According to vdW-DF2, Tl2CeP2S7 (P2_1/c) has a lattice parameter along the a axis of 9.749 Å, a b lattice parameter of 6.987 Å, a lattice parameter c of 21.521 Å and a lattice angle β of 109.00 degrees.